{"compound": "NiAl", "space_group": "Pm-3m", "system": "shear plane (112), shear direction [-1-11], remaining stresses zero", "method": "r2SCAN meta-GGA", "separation of the neighboring nickel atoms pulled apart most when sheared to 38.5% strain [angstrom]": 3.561, "separation of the neighboring nickel atoms pulled apart most when sheared to 42% strain [angstrom]": 3.607, "separation of the neighboring nickel atoms pulled apart most when sheared to 45.5% strain [angstrom]": 3.652, "separation of the neighboring nickel atoms pulled apart most when sheared to 49% strain [angstrom]": 3.695, "separation of the neighboring nickel atoms pulled apart most when sheared to 52.5% strain [angstrom]": 3.737}